Relaxed structures from a DFT study of C on B's site at the perfect screw dislocation in BN (F-43m)

They can include metastable forms and reference structures, such as a clean host or a free molecule. Learned potentials proposed many of the starting structures, and made any amorphous part.

The defect in the perfect supercell (B287CN288, net moment 0.1 μB), relaxed in r2SCAN:
576
Lattice="13.2641 -12.5055 0 13.2641 12.5055 0 0 0 10.2107" pbc="T T T"
N 13.266 -10.942 0
B 14.741 -10.42 0
N 10.318 -8.861 0
N 14.742 -8.857 -0.001
B 11.792 -8.338 0
B 16.215 -8.336 -0.001
N 7.37 -6.777 0
N 11.793 -6.775 -0.001
B 8.844 -6.255 0
B 13.266 -6.253 -0.001
B 17.689 -6.251 -0.001
N 8.844 -4.692 0
B 5.896 -4.17 0
B 10.317 -4.17 -0.001
B 19.16 -4.154 0.018
N 5.896 -2.607 0
N 10.317 -2.607 -0.001
N 19.158 -2.604 0.002
N 23.583 -2.605 0
B 2.951 -2.084 0.001
B 7.37 -2.087 0
B 11.79 -2.085 -0.001
B 16.208 -2.081 0
B 20.62 -2.088 0.02
N 2.95 -0.521 0
N 7.37 -0.523 -0.001
N 11.79 -0.521 -0.001
N 16.21 -0.52 0
N 25.056 -0.522 0.001
B 0.005 0.002 0.001
B 4.423 -0.002 0
B 8.843 -0.003 -0.001
B 13.262 0.001 -0.001
B 17.681 0.002 0.001
B 22.107 -0.003 0.003
N 4.423 1.563 -0.001
N 13.263 1.564 0
N 17.684 1.563 0
N 22.107 1.557 0.001
B 5.896 2.08 -0.001
B 10.316 2.081 -0.001
B 14.736 2.085 0
B 19.158 2.083 0.001
B 23.582 2.082 0.001
N 14.736 3.648 0
N 19.159 3.644 0.001
B 7.369 4.158 -0.001
B 11.791 4.167 -0.001
B 16.211 4.169 0.001
B 20.633 4.166 0.001
N 16.211 5.731 0.001
B 13.266 6.253 0
B 17.686 6.252 0.001
N 13.264 7.817 0.001
N 17.686 7.815 0.001
B 14.742 8.338 0.001
N 14.74 9.901 0.001
B 11.801 10.426 0.002
B 12.53 -10.421 1.277
N 12.529 -8.859 1.276
N 16.951 -8.857 1.275
B 9.581 -8.339 1.277
B 14.003 -8.337 1.276
N 9.581 -6.776 1.276
N 14.004 -6.773 1.275
N 18.425 -6.772 1.274
B 6.633 -6.255 1.277
B 11.055 -6.254 1.276
B 15.477 -6.252 1.275
N 6.633 -4.692 1.277
N 11.055 -4.691 1.276
N 15.48 -4.688 1.273
N 19.895 -4.685 1.276
B 8.107 -4.171 1.276
B 12.528 -4.169 1.275
B 16.949 -4.165 1.277
B 21.352 -4.154 1.285
N 3.686 -2.606 1.277
N 8.107 -2.607 1.276
N 12.527 -2.605 1.275
N 16.948 -2.604 1.276
N 21.367 -2.604 1.278
B 5.16 -2.086 1.276
B 9.58 -2.086 1.276
B 13.999 -2.083 1.275
B 18.415 -2.078 1.282
B 22.846 -2.079 1.281
N 0.739 -0.521 1.277
N 5.16 -0.522 1.276
N 9.58 -0.522 1.276
N 14 -0.52 1.276
N 18.421 -0.521 1.277
N 22.844 -0.523 1.278
B 2.214 0 1.277
B 6.633 -0.003 1.276
B 11.053 -0.001 1.276
B 15.472 0.002 1.276
B 19.893 -0.001 1.279
B 24.321 0.002 1.278
N 2.213 1.563 1.276
N 6.633 1.562 1.275
N 11.052 1.564 1.276
N 15.473 1.564 1.276
N 19.896 1.559 1.276
N 24.319 1.562 1.277
B 3.686 2.083 1.276
B 8.106 2.08 1.275
B 12.526 2.085 1.276
B 16.946 2.085 1.277
B 21.37 2.082 1.277
N 8.105 3.648 1.274
N 12.525 3.649 1.276
N 16.948 3.647 1.277
N 21.371 3.644 1.277
B 5.159 4.166 1.276
B 9.577 4.167 1.273
B 14 4.169 1.277
B 18.422 4.168 1.277
N 9.573 5.744 1.267
N 13.999 5.733 1.277
N 18.422 5.73 1.277
B 6.629 6.25 1.279
B 11.052 6.255 1.273
B 15.475 6.253 1.277
N 11.042 7.819 1.269
N 15.474 7.816 1.277
B 12.529 8.34 1.275
B 16.95 8.336 1.277
N 12.528 9.901 1.277
B 14.005 10.423 1.278
N 8.839 7.82 2.542
N 13.266 -10.942 2.553
B 14.74 -10.421 2.553
N 10.318 -8.86 2.553
N 14.74 -8.858 2.552
B 11.792 -8.337 2.553
B 16.213 -8.337 2.552
N 7.37 -6.776 2.553
N 11.792 -6.775 2.552
N 16.214 -6.773 2.551
B 8.844 -6.255 2.553
B 13.266 -6.253 2.552
B 17.684 -6.253 2.552
N 8.844 -4.692 2.552
N 13.266 -4.689 2.551
N 17.686 -4.687 2.551
B 5.896 -4.17 2.553
B 10.317 -4.17 2.552
B 14.738 -4.167 2.551
B 19.152 -4.164 2.558
N 5.896 -2.607 2.553
N 10.317 -2.607 2.552
N 14.737 -2.604 2.551
N 19.157 -2.603 2.554
N 23.579 -2.604 2.553
B 2.95 -2.085 2.553
B 7.37 -2.087 2.552
B 11.79 -2.085 2.552
B 16.207 -2.081 2.553
B 20.627 -2.078 2.559
N 2.949 -0.521 2.553
N 7.37 -0.522 2.552
N 11.79 -0.521 2.552
N 16.21 -0.52 2.552
N 20.632 -0.521 2.554
N 25.055 -0.521 2.554
B 0.003 0.001 2.553
B 4.423 -0.001 2.552
B 8.843 -0.002 2.552
B 13.262 0.001 2.552
B 17.681 0.003 2.554
B 22.107 0.002 2.555
N 4.423 1.563 2.552
N 8.842 1.563 2.551
N 13.262 1.565 2.552
N 17.684 1.563 2.553
N 22.107 1.561 2.554
B 5.896 2.082 2.552
B 10.315 2.084 2.551
B 14.736 2.086 2.553
B 19.158 2.084 2.553
B 23.582 2.084 2.554
N 5.896 3.648 2.551
N 14.736 3.649 2.553
N 19.159 3.645 2.553
N 10.313 3.652 2.55
B 7.367 4.166 2.552
B 11.788 4.17 2.552
B 16.211 4.169 2.553
B 20.633 4.167 2.553
N 7.367 5.734 2.55
N 11.785 5.736 2.551
N 16.21 5.732 2.553
B 8.838 6.254 2.551
B 13.263 6.254 2.552
B 17.686 6.252 2.553
N 13.259 7.818 2.552
N 17.686 7.815 2.553
B 10.315 8.342 2.552
B 14.738 8.338 2.553
N 14.738 9.9 2.553
B 11.793 10.424 2.554
B 12.529 -10.421 3.829
N 12.529 -8.859 3.829
N 16.95 -8.858 3.828
B 9.581 -8.338 3.829
B 14.003 -8.337 3.828
N 9.581 -6.776 3.829
N 14.003 -6.774 3.828
N 18.423 -6.773 3.827
B 6.633 -6.255 3.829
B 11.055 -6.254 3.829
B 15.475 -6.252 3.828
B 19.893 -6.253 3.828
N 6.633 -4.692 3.829
N 11.055 -4.691 3.828
N 15.476 -4.689 3.828
N 19.894 -4.687 3.828
B 8.107 -4.171 3.829
B 12.528 -4.169 3.828
B 16.944 -4.166 3.828
B 21.363 -4.163 3.829
N 3.685 -2.606 3.829
N 8.107 -2.607 3.829
N 12.527 -2.605 3.828
N 16.946 -2.603 3.828
N 21.368 -2.604 3.83
B 5.16 -2.086 3.829
B 9.58 -2.086 3.828
B 13.999 -2.083 3.828
B 18.416 -2.079 3.829
B 22.844 -2.08 3.83
N 0.738 -0.521 3.83
N 5.159 -0.522 3.829
N 9.58 -0.522 3.828
N 14 -0.52 3.828
N 18.42 -0.519 3.829
N 22.843 -0.521 3.83
B 2.213 0 3.829
B 6.633 -0.002 3.828
B 11.052 0 3.828
B 15.472 0.002 3.829
B 19.893 0.003 3.83
B 24.319 0.002 3.83
N 2.212 1.563 3.829
N 6.633 1.563 3.828
N 11.052 1.566 3.828
N 15.473 1.564 3.829
N 19.896 1.562 3.83
N 24.319 1.562 3.83
B 3.686 2.083 3.828
B 8.105 2.082 3.828
B 12.525 2.085 3.828
B 16.946 2.086 3.829
B 21.37 2.085 3.83
N 8.105 3.649 3.828
N 16.947 3.647 3.83
N 21.371 3.645 3.83
N 12.524 3.651 3.829
B 5.158 4.167 3.828
B 9.577 4.17 3.828
B 13.999 4.17 3.829
B 18.422 4.168 3.83
N 9.575 5.737 3.828
N 13.997 5.734 3.829
N 18.422 5.73 3.83
B 11.05 6.255 3.829
B 15.474 6.253 3.83
N 11.047 7.819 3.829
N 15.473 7.816 3.83
B 12.526 8.339 3.83
B 16.949 8.336 3.83
N 12.526 9.901 3.83
B 14.003 10.422 3.83
N 13.266 -10.943 5.106
B 14.74 -10.421 5.105
N 10.318 -8.86 5.106
N 14.74 -8.858 5.105
B 11.792 -8.337 5.105
B 16.212 -8.337 5.104
N 7.37 -6.776 5.106
N 11.792 -6.775 5.105
N 16.214 -6.773 5.104
B 8.844 -6.255 5.106
B 13.265 -6.253 5.105
B 17.684 -6.253 5.103
N 8.844 -4.692 5.105
N 13.266 -4.689 5.105
N 17.685 -4.688 5.104
B 5.896 -4.17 5.105
B 10.317 -4.17 5.105
B 14.738 -4.167 5.104
B 19.152 -4.164 5.098
N 5.896 -2.607 5.105
N 10.317 -2.607 5.104
N 14.737 -2.604 5.104
N 19.156 -2.603 5.104
N 23.579 -2.604 5.107
B 2.95 -2.085 5.106
B 7.37 -2.087 5.105
B 11.79 -2.085 5.104
B 16.207 -2.081 5.104
B 20.627 -2.079 5.1
N 2.949 -0.521 5.105
N 7.37 -0.522 5.104
N 11.789 -0.521 5.104
N 16.21 -0.52 5.105
N 20.632 -0.522 5.106
N 25.055 -0.521 5.106
B 0.003 0.001 5.106
B 4.423 -0.002 5.105
B 8.843 -0.002 5.104
B 13.262 0.001 5.104
B 17.681 0.003 5.105
B 22.107 0.002 5.105
N 4.423 1.563 5.104
N 8.842 1.563 5.104
N 13.262 1.565 5.105
N 17.684 1.563 5.106
N 22.107 1.561 5.107
B 5.896 2.082 5.104
B 10.315 2.084 5.105
B 14.736 2.086 5.105
B 19.158 2.084 5.106
B 23.582 2.084 5.106
N 5.896 3.647 5.104
N 14.736 3.649 5.105
N 19.159 3.645 5.107
N 10.313 3.652 5.106
B 7.367 4.166 5.103
B 11.788 4.17 5.105
B 16.211 4.169 5.106
B 20.634 4.167 5.106
N 7.367 5.733 5.105
N 11.785 5.736 5.107
N 16.21 5.732 5.106
B 8.838 6.254 5.106
B 13.262 6.254 5.106
B 17.686 6.252 5.106
N 8.838 7.819 5.115
N 13.259 7.817 5.108
N 17.686 7.815 5.106
B 10.314 8.341 5.107
B 14.738 8.338 5.106
N 14.738 9.9 5.106
B 11.793 10.424 5.106
B 12.53 -10.421 6.382
N 12.529 -8.859 6.382
N 16.951 -8.857 6.38
B 9.581 -8.339 6.382
B 14.003 -8.337 6.381
N 9.581 -6.776 6.382
N 14.004 -6.773 6.381
N 18.424 -6.772 6.38
B 6.633 -6.255 6.382
B 11.055 -6.254 6.381
B 15.476 -6.252 6.38
N 6.633 -4.692 6.382
N 11.055 -4.691 6.381
N 15.479 -4.688 6.382
N 19.894 -4.686 6.379
B 8.107 -4.171 6.381
B 12.528 -4.169 6.381
B 16.948 -4.165 6.378
B 21.35 -4.155 6.373
N 3.686 -2.606 6.382
N 8.107 -2.607 6.381
N 12.527 -2.605 6.381
N 16.948 -2.604 6.381
N 21.366 -2.605 6.381
B 5.16 -2.086 6.381
B 9.58 -2.086 6.381
B 13.999 -2.083 6.381
B 18.414 -2.079 6.375
B 22.846 -2.08 6.379
N 0.739 -0.521 6.382
N 5.16 -0.522 6.381
N 9.58 -0.522 6.38
N 14 -0.52 6.381
N 18.421 -0.521 6.382
N 22.844 -0.524 6.383
B 2.214 0 6.382
B 6.633 -0.003 6.381
B 11.053 -0.001 6.38
B 15.472 0.002 6.381
B 19.893 -0.002 6.381
B 24.32 0.001 6.382
N 2.213 1.563 6.381
N 6.633 1.562 6.38
N 11.052 1.564 6.38
N 15.473 1.564 6.382
N 19.896 1.558 6.384
N 24.319 1.561 6.383
B 3.686 2.083 6.381
B 8.106 2.08 6.38
B 12.526 2.084 6.381
B 16.946 2.085 6.382
B 21.37 2.082 6.383
N 8.105 3.647 6.381
N 12.525 3.649 6.381
N 16.948 3.647 6.382
N 21.371 3.644 6.383
B 5.158 4.166 6.379
B 9.577 4.166 6.383
B 14 4.169 6.382
B 18.422 4.167 6.383
N 9.573 5.742 6.389
N 13.999 5.733 6.382
N 18.422 5.73 6.382
B 6.628 6.249 6.376
B 11.052 6.254 6.385
B 15.475 6.253 6.382
N 11.04 7.819 6.39
N 15.474 7.816 6.382
B 12.528 8.34 6.385
B 16.95 8.336 6.382
N 12.527 9.901 6.383
B 14.005 10.422 6.382
B 19.159 -4.155 7.637
B 20.62 -2.089 7.64
N 13.266 -10.943 7.659
B 14.741 -10.42 7.658
N 10.318 -8.861 7.659
N 14.741 -8.857 7.657
B 11.792 -8.338 7.658
B 16.215 -8.336 7.657
N 7.37 -6.777 7.659
N 11.792 -6.775 7.658
N 16.218 -6.771 7.657
B 8.844 -6.255 7.658
B 13.266 -6.253 7.657
B 17.689 -6.251 7.655
N 8.844 -4.692 7.658
N 13.267 -4.689 7.657
N 17.699 -4.686 7.661
B 5.896 -4.17 7.658
B 10.317 -4.17 7.657
B 14.739 -4.167 7.657
N 5.896 -2.607 7.658
N 10.317 -2.607 7.657
N 14.738 -2.604 7.657
N 19.158 -2.604 7.655
N 23.582 -2.605 7.661
B 2.951 -2.084 7.658
B 7.37 -2.087 7.657
B 11.79 -2.085 7.657
B 16.208 -2.081 7.657
N 2.95 -0.521 7.658
N 7.37 -0.523 7.657
N 11.79 -0.521 7.657
N 16.21 -0.52 7.658
N 20.635 -0.535 7.664
N 25.056 -0.522 7.659
B 0.005 0.002 7.659
B 4.423 -0.002 7.658
B 8.843 -0.003 7.657
B 13.262 0 7.657
B 17.681 0.002 7.658
B 22.108 -0.004 7.658
N 4.423 1.563 7.657
N 8.843 1.562 7.657
N 13.263 1.564 7.657
N 17.684 1.562 7.659
N 22.107 1.556 7.66
B 5.896 2.08 7.657
B 10.316 2.081 7.657
B 14.736 2.085 7.658
B 19.158 2.082 7.659
B 23.582 2.082 7.659
N 5.897 3.647 7.657
N 10.315 3.648 7.657
N 14.736 3.648 7.658
N 19.159 3.644 7.659
B 7.369 4.158 7.656
B 11.791 4.167 7.658
B 16.211 4.169 7.659
B 20.633 4.166 7.659
N 7.37 5.73 7.658
N 11.788 5.733 7.659
N 16.211 5.731 7.659
B 8.836 6.233 7.668
B 13.266 6.253 7.659
B 17.686 6.252 7.659
N 8.815 7.835 7.703
N 13.264 7.817 7.659
N 17.686 7.815 7.658
B 10.333 8.35 7.67
B 14.741 8.338 7.659
N 14.74 9.9 7.659
B 11.801 10.426 7.659
B 12.53 -10.422 8.935
N 12.529 -8.86 8.934
N 16.954 -8.854 8.933
B 9.581 -8.339 8.935
B 14.004 -8.337 8.934
N 9.581 -6.777 8.934
N 14.005 -6.773 8.933
N 18.434 -6.763 8.933
B 6.633 -6.255 8.935
B 11.055 -6.254 8.934
B 15.478 -6.251 8.933
N 6.633 -4.692 8.934
N 11.055 -4.691 8.934
N 15.48 -4.688 8.933
N 19.949 -4.669 8.932
B 8.107 -4.171 8.934
B 12.528 -4.169 8.933
B 16.95 -4.164 8.933
C 21.369 -4.167 8.934
N 21.369 -2.661 8.936
N 3.686 -2.606 8.935
N 8.107 -2.607 8.934
N 12.528 -2.605 8.933
N 16.95 -2.603 8.933
B 5.16 -2.086 8.934
B 9.58 -2.086 8.934
B 13.999 -2.083 8.933
B 18.415 -2.079 8.934
B 22.866 -2.089 8.936
N 0.74 -0.52 8.935
N 5.16 -0.522 8.934
N 9.58 -0.522 8.933
N 14 -0.52 8.934
N 18.421 -0.522 8.935
N 22.838 -0.536 8.936
B 2.215 0.001 8.935
B 6.633 -0.003 8.934
B 11.053 -0.002 8.933
B 15.472 0.002 8.934
B 19.893 -0.003 8.936
B 24.322 -0.002 8.935
N 2.214 1.564 8.934
N 6.633 1.562 8.933
N 11.052 1.563 8.933
N 15.473 1.564 8.934
N 19.896 1.557 8.935
N 24.317 1.558 8.935
B 3.688 2.084 8.934
B 8.106 2.078 8.933
B 12.526 2.084 8.934
B 16.946 2.085 8.935
B 21.37 2.081 8.935
N 8.106 3.645 8.933
N 12.526 3.648 8.934
N 16.948 3.647 8.935
N 21.37 3.643 8.935
B 5.162 4.167 8.933
B 9.58 4.159 8.933
B 14.001 4.168 8.934
B 18.422 4.167 8.935
N 9.577 5.73 8.934
N 14 5.733 8.935
N 18.422 5.73 8.935
B 6.645 6.234 8.932
B 11.058 6.25 8.934
B 15.476 6.253 8.935
N 11.055 7.819 8.935
N 15.475 7.816 8.935
B 12.538 8.34 8.935
B 16.951 8.336 8.935
N 12.531 9.902 8.935
B 14.008 10.423 8.935
N 16.218 -6.771 10.208
N 13.267 -4.689 10.209
N 17.7 -4.686 10.204
B 14.739 -4.167 10.209
N 14.738 -2.604 10.209
N 20.635 -0.534 10.207
N 8.843 1.562 10.21
N 5.897 3.648 10.209
N 10.315 3.648 10.209
N 7.37 5.731 10.207
N 11.788 5.734 10.21
B 8.837 6.234 10.199
N 8.817 7.836 10.165
B 10.334 8.351 10.201
